Calculated properties

formula	functional	remark	result
interface between a-Si0.8Ti0.2O2 and 1L-MoSe2	r2SCAN with hybrid band edges	a learned potential made the glass; this method failed its lab check	electron tunneling barrier 1.491 eV
1L-BiOI/Pt (110)	r2SCAN+rVV10 with HSE06 band edges	this method failed a lab check: a barrier's change between two contacts, against spectra	n-SBH -0.43 eV
TiSi2 (001) [Cmcm]/TlI (111) Schottky contact	r2SCAN+rVV10 with HSE06 band edges	this method failed a lab check: a barrier's change between two metals on one substrate	n-SBH 0.78 eV
I41md NbAs(001) on F-43m ErAuSn(100)	r2SCAN+rVV10 with HSE06 band edges	this method failed a lab check: a barrier's change between two metals on one substrate; 4f levels left out	n-SBH 0.21 eV; p-SBH -0.19 eV
Gd on InAlP2(110)	r2SCAN with HSE06 band edges	this method failed a lab check: a barrier's change between two contacts on one III–V crystal; this method failed a lab check: a barrier's change between two nitrides or other such compounds on Si or Ge; 4f levels left out	n-SBH 0.79 eV; p-SBH 1.44 eV
P-6m2 MoC(10-10) on R-3m Ge4As2Te7(0001)	r2SCAN+rVV10 with HSE06 band edges	this method failed a lab check: a barrier's change between two metals on one substrate	n-SBH 0.15 eV
P6/mmm TiB2(10-11) on C2/m BiSe2(100)	r2SCAN+rVV10 with HSE06 band edges	this method failed a lab check: a barrier's change between two metals on one substrate	n-SBH -0.07 eV; p-SBH 0.77 eV
TaN (10-10) [P-62m]/KMnF3 (111) Schottky contact	r2SCAN+rVV10 with HSE06 band edges	this method failed a lab check: a barrier's change between two metals on one substrate	n-SBH 2.26 eV; p-SBH 2.81 eV
AlGaN2 (000-1) with an Er3Si5 overlayer	r2SCAN with HSE06 band edges	this method failed its lab check; 4f levels left out	n-SBH 1.11 eV
1L-BiOBr/In (101)	r2SCAN+rVV10 with HSE06 band edges	this method failed a lab check: a barrier's change between two contacts, against spectra	n-SBH -0.505 eV
PdGe (011)/CrGeTe3 (0001) Schottky contact	r2SCAN+rVV10 with HSE06 band edges	this method failed a lab check: a barrier's change between two metals on one substrate	n-SBH 0.16 eV; p-SBH 0.39 eV
amorphous Ti0.9Ga0.1O1.95 on 4H-SiC	r2SCAN with hybrid band edges	a learned potential made the glass; this method failed a lab check: barrier for electrons	electron tunneling barrier -0.402 eV
interface between a-Al0.9Si0.1N1.03 and InAlAs2	r2SCAN with hybrid band edges	a learned potential made the glass; this method failed its lab check	electron tunneling barrier 1.183 eV
Mo2N (001)/Sb2TeSe2 (0001) Schottky contact	r2SCAN+rVV10 with HSE06 band edges	this method failed a lab check: a barrier's change between two metals on one substrate	n-SBH 0.22 eV; p-SBH 0.12 eV
monolayer BiOCl on Bi(0001)	r2SCAN+rVV10 with HSE06 band edges	this method failed a lab check: a barrier's change between two contacts, against spectra	n-SBH -0.28 eV
TaTe2 (20-1)/PbSe (110) Schottky contact	r2SCAN+rVV10 with HSE06 band edges	this method failed a lab check: a barrier's change between two metals on one substrate	n-SBH 0.12 eV; p-SBH 0.03 eV